t-HfO2, B-on-O substitution (BO), under the most favourable growth conditions for the dopant, Δμ_B = -1.56 eV and Δμ_O = -5.59 eV relative to the elemental phases; r2SCAN with HSE06 band edges (remark: not checked against measurements); formation energy E_f of the defect with charge +4 for a Fermi level at the top of the valence band: -12.87 eV; formation energy E_f of the defect with charge -2 for a Fermi level at the top of the valence band: 13.90 eV; formation energy E_f of the defect with charge -3 for a Fermi level at the top of the valence band: 17.56 eV